First-principles data

According to HSE, VSiGe [P3212, No. 153] has a formation energy from the elements of -0.33 eV per atom.